Compound  Symmetry  Functional  Density [g cm⁻³]  Energy of cohesion [eV/atom]
scandium niobate  P21212  r²SCAN  4.78  6.94